Simulation summary

We ran r2SCAN+rVV10 on Cs2O2 (Immm) and found that its ρ_calc is 4.86 g cm⁻³, its signed distance to the hull of all other phases (positive above) is -88 meV per atom and its cohesive energy Ec is 3.04 eV atom⁻¹. Measurements on it find a density of 4.74 g/cm³ (powder, X-ray density).

When BaCaFeO6Ru (R3) is calculated with r2SCAN, the theoretical minimum direct band gap is 1.13 eV.

When AgAuF6 (I41/acd) is calculated with r2SCAN+rVV10, the ρ_calc is 6.60 g cm⁻³, the signed distance to the hull of all other phases (positive above) is 13 meV per atom and the cohesive energy Ec is 2.74 eV atom⁻¹.

We ran r2SCAN on ClKO4 (P6222) and found that its magnetic moment per atom is 0.00 Bohr magnetons per atom.

When F2Mn2O (P-1) is calculated with r2SCAN+U, the current spin polarization along the optimal direction is 0.0 %, the maximum altermagnetic spin splitting is 0.00 eV and the mean altermagnetic band splitting is 0.000 eV.

When GdI3 (R-3) is calculated with r2SCAN+rVV10, the magnetic moment per atom is 0.00 Bohr magnetons per atom.

When Be4GeRh (F-43m) is calculated with r2SCAN, the ρ_calc is 5.97 g cm⁻³, the signed distance to the hull of all other phases (positive above) is 117 meV per atom, the cohesive energy Ec is 4.33 eV atom⁻¹ and the electronic DOS g(EF) is 0.17 per eV per atom.

We ran r2SCAN on As4BaCu2 (I4/mmm) and found that its E_f is -0.40 eV atom⁻¹.

When 10H-SiC (P3m1) is calculated with PBE, the E_f is -0.20 eV atom⁻¹. In the lab, SiC (phase not stated) shows a formation enthalpy of -65.3 kJ/mol (298 K).

When Cl4HgO2Y2 (P21) is calculated with r2SCAN, the atomic volume is 23.1 Å^3/atom.

When FeMn3Sb4 (Cmce) (transition: Curie) is calculated with PBE force theorem, the force-theorem Weiss temperature is 526 K and the magnon bandwidth from the magnetic force theorem is 203 meV.

We ran r2SCAN on AlF4Na (P4/mbm) and found that its magnetic moment per atom is 0.00 Bohr magnetons per atom.